Simulation summary

delafossite CuTaN2 (R-3m) by MACE-MPA-0 (machine-learned potential) → formation energy -0.6 eV/atom
monoclinic VPtTe$_{4}$ (P2/m, No. 10), (001) biaxial strain, ε = +2% by vdW-DF-cx → electronic DOS in a window of about ±0.2 eV centered on the Fermi energy 0.668 states/eV per atom, spin polarization near E$_{F}$ 51.28 %, largest local magnetic moment (spin contribution) 1.627 μ_B